| Formula | Case | Theory | Remark | Molecular areal density of lowest energy per molecule (candidates 3.94, 4.51 and 5.26) [molecules/nm²] |
|---|---|---|---|---|
| clean Cu(100) | ordered monolayer of the thiol C6H6S (R-SH → RS* + ½ H2, R = phenyl) | optB88-vdW on rev-vdW-DF2 geometries | this kind of calculation missed its lab check; without the metal adatoms that real thiolates bind | 3.94 |